When a pair made of H at an interstitial site and a substitutional Li impurity at the Be site (Hᵢ–Li_Be) in bromellite (BeO) (charge 0, atom: O with 1 H at 0.97 Å and 3 Be at 1.69 Å, 1.0 Å from the defect) is calculated with DFT-r2SCAN, the Bader charge of O (ground state) is -1.54 e and the change in the Bader charge of O (from the perfect crystal) is 0.18 e. We ran DFT-r2SCAN on Fe at an interstitial site (Feᵢ) in alpha-Al₂O₃ [R3̄c] (charge +2, atom: O with 4 Al at 1.89 to 2.06 Å and 1 Fe at 1.95 Å, 2.0 Å from the defect) (remark: the ground state's spin is unsure) and found that its Bader charge of O (ground state) is -1.57 e and its change in the Bader charge of O (from the perfect crystal) is 0.10 e. When Ge on Y's site next to Ge on Y's site in cubic Y2O3 [Ia-3] (charge -2, on the Y site with 6 O at 2.25 to 2.33 Å and the Y site with 6 O at 2.28 Å) is calculated with DFT-r2SCAN, the Bader charge of O (one atom 3.2 Å from the defect's centre) is -1.43 e, the Bader charge of O (one atom 3.4 Å from the defect's centre) is -1.43 e, the Bader charge of O (one atom 3.7 Å from the defect's centre) is -1.43 e, the Bader charge of O (mean over 2 atoms 3.8 Å from the defect's centre) is -1.42 e, the Bader charge of Y (one atom 4.3 Å from the defect's centre) is 2.20 e and the Bader charge of O (one atom 4.3 Å from the defect's centre) is -1.43 e. We ran DFT-r2SCAN on an added oxygen atom in amorphous WSi₂ (in one cell, at the highest saddle of the easiest endless path, with nearby atoms Si 1.71, Si 1.97, W 2.24 Å away) (remark: a learned potential made the glass) and found that its Bader charge of O is -1.60 e, its rough partial volume of O is 6.6 Å³ and its largest displacement of a host atom (one of Si) is 1.49 Å. When an O atom (in C3H8O3V; bonded to C and V) of the adsorbed product of the step O-VO(OiPr)2* + H2O → O-VO(OH)(OiPr)* + iPrOH (earlier: VO(OiPr)3 binds at O-H and loses OiPr as iPrOH) on (101) surface of α-cristobalite SiO₂ with a single-silanol density of 4.9 nm⁻² (θ = 0.61 nm⁻²) is calculated with r2SCAN on r2SCAN+rVV10 geometries (remark: the product may have lower forms), the Bader charge of O (ground state) is -1.01 e, the Bader charge of O (with the core hole, counting its charge) is -0.63 e and the adsorbate's gain of Bader electrons with the core hole (which overstates the charge transfer) is 0.20. When a surface O atom (bonded to H and Zr, and to Cl of the adsorbate; 0.9 Å above the adsorbate-free surface's top heavy atom) beside intact adsorbed Cl2 on hydroxylated monoclinic ZrO2(-111), with 4.5 bridging OH per nm² (coverage 0.75 per nm²) is calculated with r2SCAN on r2SCAN+rVV10 geometries (remark: at best metastable, as a reacted form is lower; a bond of the surface opens; less sure, as electrons probably drifted into a level that the hole pulls down), the Bader charge of O (with the core hole, counting its charge) is -0.75 e. We ran r2SCAN on r2SCAN+rVV10 geometries on an O atom (bonded to C, and to Pd of the surface) of intact adsorbed HCOOH on bare Pd(111) (coverage 0.95 per nm²) and found that its Bader charge of O (ground state) is -1.16 e, its Bader charge of O (with the core hole, counting its charge) is -0.72 e and its adsorbate's gain of Bader electrons with the core hole (which overstates the charge transfer) is 0.57. We ran r2SCAN on r2SCAN+rVV10 geometries on a surface O atom (bonded to 3 Hf, and to C of the adsorbate; 1.0 Å below the adsorbate-free surface's top heavy atom) beside intact adsorbed COS on hydroxylated monoclinic HfO₂ (1̄11) facet with 2.3 terminal OH and 2.3 μ-OH groups per nm² (θ = 0.76 nm⁻²) (remark: at best metastable, as a reacted form is lower) and found that its Bader charge of O (ground state) is -1.30 e and its Bader charge of O (with the core hole, counting its charge) is -0.79 e. We ran r2SCAN on r2SCAN+rVV10 geometries on an O atom (bonded to S, and to Co of the surface) of intact adsorbed MeSO3H on clean Co(0001) (θ = 1.19 nm⁻²) (remark: at best metastable, as a reacted form is lower) and found that its Bader charge of O (ground state) is -1.35 e, its Bader charge of O (with the core hole, counting its charge) is -0.79 e and its adsorbate's gain of Bader electrons with the core hole (which overstates the charge transfer) is 0.30. We ran DFT-r2SCAN on a pair made of a substitutional Y impurity at the Hf site and a substitutional W impurity at the Hf site (Y_Hf–W_Hf) in ordered Hf₀.₅Zr₀.₅O₂ [Pc] (polar orthorhombic phase, alternating Hf/Zr (001) layers, charge state +1) and found that its Bader charge of O (one atom 4.0 Å from the defect's centre) is -1.34 e. We ran r2SCAN on r2SCAN+rVV10 geometries on an O atom (bonded to C and Si, and to Cu of the surface; one of 2 alike) of intact adsorbed SiMe(OMe)3 on clean Cu(111) (θ = 1.14 nm⁻²) and found that its Bader charge of O (ground state) is -1.38 e. We ran DFT-r2SCAN on Hf on La's site next to interstitial H in hexagonal La2O3 [P-3m1] (charge +2, on the O site with 4 La at 2.37 to 2.45 Å, atom: O with 1 H at 0.99 Å, 5 La at 2.53 to 2.96 Å and 2 O at 2.64 to 2.88 Å, 1.0 Å from the defect) and found that its Bader charge of O (ground state) is -1.42 e and its change in the Bader charge of O (from the perfect crystal) is 0.02 e. We ran r2SCAN on r2SCAN+rVV10 geometries on an O atom (bonded to C, and to Al of the surface; O-C 1.33 Å, O-surface Al 1.77 Å; one of 2 alike) of intact adsorbed W(CO)6 on bare AlN(10-10) (coverage 1.08 per nm²) (remark: at best metastable, as a reacted form is lower; a bond of the surface opens) and found that its Bader charge of O (ground state) is -1.38 e, its Bader charge of O (with the core hole, counting its charge) is -0.81 e, its adsorbate's gain of Bader electrons with the core hole (which overstates the charge transfer) is 0.29 and its range of the initial-state O 1s shifts over the like atoms (highest less lowest) is 0.32 eV. When a pair made of a substitutional P impurity at the Si site and a substitutional La impurity at the Hf site (P_Si–La_Hf) in zircon-type HfSiO₄ (charge 0, atom: O with 1 P at 1.55 Å and 2 Hf at 2.20 to 2.30 Å, 1.5 Å from the defect) is calculated with DFT-r2SCAN, the Bader charge of O (ground state) is -1.48 e and the change in the Bader charge of O (from the perfect crystal) is 0.00 e. When an O atom (in CO; bonded to C; O-C 1.21 Å) of the adsorbed product of the step Co(C5H5)(CO)* → Co(C5H5)* + CO* (earlier: CoCp(CO)2 dissociates at its bond to CO) on clean Al(111) (θ = 0.91 nm⁻²) is calculated with r2SCAN on r2SCAN+rVV10 geometries (remark: the product may have lower forms), the Bader charge of O (ground state) is -1.12 e, the Bader charge of O (with the core hole, counting its charge) is -0.76 e and the adsorbate's gain of Bader electrons with the core hole (which overstates the charge transfer) is 1.14. When a substitutional P impurity at the Si site (P_Si) in ZrSiO₄ [I4₁/amd] (charge state -1) is calculated with DFT-r2SCAN, the Bader charge of O (mean over 2 atoms 3.2 Å from the defect's centre) is -1.46 e, the Bader charge of Zr (one atom 3.4 Å from the defect's centre) is 2.73 e, the Bader charge of O (one atom 3.4 Å from the defect's centre) is -1.49 e, the Bader charge of O (one atom 3.5 Å from the defect's centre) is -1.48 e, the Bader charge of O (mean over 2 atoms 3.6 Å from the defect's centre) is -1.48 e and the Bader charge of O (one atom 3.9 Å from the defect's centre) is -1.49 e.